Computed values

| crystal | space group | system | method | remark | phonon mean free path at 50% cumulative thermal conductivity [nm] |
|---|---|---|---|---|---|
| ZnInGaO4 (IGZO) | R3m | substitutional W impurity at the Zn site, ordered model, q = +4, n_def = 1×10²⁰ cm⁻³, T = 300 K, BTE-RTA without phonon-carrier scattering | r2SCAN + T-matrix and Boltzmann transport | this method missed its lab check on dopants that give free carriers; the defect's scattering is probably a little low; the real, disordered material conducts heat much less well | 350 |